{"compound": "a-BN (sp²)", "system": "reaction B-N + H2S → B-SH + H-N of one molecule with one B-N bond, TS for attack on B at one typical site: 1.46 Å bond, B with 3 N neighbors, leaving N with 3 B neighbors, angles to the bond 121° and 129°", "method": "r²SCAN+rVV10", "remark": "the glass is a bond-switching model", "imaginary wavenumber with the rest of the glass held still [cm-1]": 1241, "distance from the attacked B to the leaving N [Å]": 1.62, "distance from the attacked B to the molecule's S [Å]": 2.05, "distance from the molecule's S to the transferred H [Å]": 1.61, "distance from the leaving N to the transferred H [Å]": 1.39}
{"compound": "cobalt disilicide", "space_group": "Fm-3m, cubic", "system": "beryllium-for-cobalt substitution", "method": "r2SCAN", "Bader charge of Be [e]": 1.42, "magnetic moment of Be [μB]": 0, "relaxation volume [Å³]": -0.6, "shortest Be-Si distance [Å]": 2.32}
{"compound": "wurtzite GaN with Be on 8.33% of the cation sites and Sn on 8.33% of the cation sites", "system": "stress-free, one quasi-random Ga40Be4Sn4N48 cell, uniform polarization reversal through the layered hexagonal structure", "method": "HSE06 on r²SCAN+rVV10 geometries", "calculated band gap (at the transition state) [eV]": 2.3}
{"compound": "amorphous GaZnO_x (Ga/Zn = 5/1)", "system": "12 O atoms (those within 4 Å of the defect) at an O vacancy (charge 0; the missing O was bonded to 3 Ga; nearest metals Ga at 1.6 Å, Ga at 1.6 Å, Ga at 2.9 Å, Zn at 3.7 Å and Ga at 3.7 Å)", "method": "r2SCAN", "remark": "not checked against measurements; a learned potential made the glass", "mean initial-state O 1s binding-energy shift (relative to the same atoms without the defect) [eV]": -0.13}
{"compound": "amorphous In-Ga-Zn oxide (In:Ga:Zn = 1:4:1)", "system": "Ga atom (bonded to 4 O; 3.23 Å from the defect) at an O vacancy (charge +2; the missing O was bonded to 1 In and 2 Ga; nearest metals Ga at 2.6 Å, In at 2.6 Å, Ga at 2.8 Å, Ga at 3.0 Å and Ga at 3.2 Å)", "method": "LAK on r²SCAN geometries", "remark": "such values missed their lab check; a learned potential made the glass", "quadrupole coupling C_Q of ⁷¹Ga [MHz]": -11.1}
{"compound": "substitutional Si_Hf defect at the (010) 180° domain wall of Pca2_1 HfO2", "system": "tetragonal pattern kept, polar layers in register, +1% biaxial strain across the polar axis, charge 0, defect at (0, 0, 0) of the non-polar parent cell, one defect per 53 Å² of wall, wall moving with O staying in its cation tetrahedron", "method": "PBEsol on r²SCAN+rVV10 geometries", "remark": "not checked against measurements", "barrier for the same area of wall without the defect [eV]": 0.288}
{"compound": "4H-SiC:Tl (P63mc, 1.56% of C sites, [Tl] = 7.6×10²⁰ cm⁻³)", "system": "uncharged dopants in a regular array, each on a hexagonal site next to 4 silicon atoms, r2SCAN lattice as before doping, 3m symmetry at the dopant, SOC ignored", "method": "HSE06 on r²SCAN geometries", "remark": "not checked against measurements; another form is close in energy, and other methods may prefer it; one dopant per cell can't show mixed charge states", "number of free carriers per dopant in the host's bands": 0.00}
{"compound": "wurtzite AlN", "space_group": "P63mc", "system": "Ge on Al's site next to interstitial H, charge -1, spin 1/2, about Cs symmetry, nucleus: H with 1 Ge at 1.66 Å and 2 Al at 1.85 Å, part of the defect, 1.66 Å from the atom with the most spin", "method": "PBEsol on HSE06 geometries", "remark": "this charge is never the stable one", "isotropic ¹H hyperfine coupling a [MHz]": 9.22, "axial ¹H hyperfine coupling b (A∥ = a + 2b) [MHz]": 2.21, "net spin on the atom (in its Voronoi cell) [electrons]": 0.011}
{"compound": "unfunctionalized ZrN(100)", "system": "ordered monolayer of the carboxylic acid C19H38O2 (R-COOH → RCOO* + ½ H2, R = octadecyl)", "method": "optB88-vdW on rev-vdW-DF2 geometries", "remark": "this kind of calculation missed its lab check", "packing density with the lowest energy per molecule (out of 3.18, 3.82 and 4.77) [molecules/nm²]": 3.82}
{"compound": "Si(111), with one OH on each top Si atom, after replacing 7.8 OH per nm² by Cl", "system": "reaction OH(surface) + 1/2 Cl2(g) → Cl(surface) + 1/2 O2(g) + 1/2 H2(g), 1.15 nm² cell", "method": "HSE06//r²SCAN+rVV10", "remark": "r2SCAN+rVV10 missed its lab check on metals", "mean reaction energy (from zero up to this coverage) [eV]": 1.53}
{"compound": "non-crystalline HfO2 bearing 6.7 OH nm⁻², then with F in place of OH at 3.3 nm⁻²", "system": "recoil ejection of HfF2 from the surface, HfF2 (bridging ligands included) given a 13.9 eV kick normal to and out of the surface, 4 Hf-O and 1 F-Hf bonds to the surface, Hf lying 1.91 Å below the top atom, 1.19 nm² lateral cell, 0 K, one MD run", "method": "r²SCAN molecular dynamics", "remark": "may be off, as the trajectory didn't conserve energy well; a learned potential made the glass", "angle of its flight from the normal (as the HfF2(OH)2 comes clear) [degrees]": 32, "kinetic energy of its lateral motion (as the HfF2(OH)2 comes clear) [eV]": 0.16, "kinetic energy of its rotation and vibration (as the HfF2(OH)2 comes clear) [eV]": 1.61, "kinetic energy of the slab (as the HfF2(OH)2 comes clear) [eV]": 2.45, "largest displacement in the slab (as the HfF2(OH)2 comes clear) [Å]": 0.92}
{"compound": "SiHCl2 adsorbed on a Co/Si-terminated CoSi(100) slab already carrying 0.6 iPr-dad per nm²", "system": "1.56 nm² cell, iPr-dad: 1,4-diisopropyl-1,4-diazabutadiene", "method": "optB88-vdW//rev-vdW-DF2", "remark": "the same calculation in rev-vdW-DF2 missed its lab check on clean surfaces", "formation energy (against HCl(g), SiH4(g) and H2(g)) [eV]": -3.14}
{"compound": "a Si dangling bond (backed by three N) near the interface of Si3N4 on the polar faces of Al0.25Ga0.75N", "system": "5.1 Å into the amorphous Si3N4 from interface 2, the N face, (000-1), of Al0.25Ga0.75N against Si3N4, total charge 0, reaction: Si-H → bare Si + H on a nearby anion", "method": "r²SCAN + transition-state theory with a kT/h prefactor", "remark": "one path at one site in one model; not checked against measurements", "log10 of the zero-point-corrected forward rate per second (at 125 °C)": -12.6, "log10 of the zero-point-corrected forward rate per second (at 400 °C)": -1.9, "log10 of the zero-point-corrected reverse rate per second (at 125 °C)": 7.0, "log10 of the zero-point-corrected reverse rate per second (at 400 °C)": 9.6}
{"compound": "the reaction Al(CH3)2Cl* → Al(CH3)2* + Cl* on Al/Sc-terminated Al3Sc(111) precovered with 5.2 I per nm²", "system": "1.16 nm² cell", "method": "harmonic transition-state theory on rev-vdW-DF2", "remark": "this method missed its lab check on clean surfaces' barriers; the saddle has no imaginary mode on a rigid slab; any barrier to entering the layer is left out; may be too fast, as any rise to the separated fragments isn't counted", "log10 of the reaction probability per collision from the gas (300 °C, if the layer doesn't block it)": -1.8}
{"compound": "clean InP(110)", "system": "reaction Bi (adatom) + P (top layer) → Bi (top layer) + P (adatom) (an adatom's exchange into the top layer), 1.47 nm² cell", "method": "transition-state theory on HSE06-D3(BJ)//r²SCAN+rVV10", "remark": "not checked against measurements", "log10 of the rate constant of crossing the barrier in s⁻¹ (400 °C)": 4.0, "log10 of the rate constant of crossing the barrier in s⁻¹ (550 °C)": 5.7, "log10 of the rate constant of crossing the barrier in s⁻¹ (700 °C)": 6.8}
{"compound": "MoO2I2 on Si-precovered Mo(321) (5.4 Si/nm²)", "system": "A = 1.11 nm²", "method": "r²SCAN+rVV10//rev-vdW-DF2", "remark": "the same calculation in rev-vdW-DF2 missed its lab check on clean surfaces; it may split as it lands; the clean surface was searched harder than the layer", "change in adsorption energy from the clean surface (positive if weaker) [eV]": 2.84}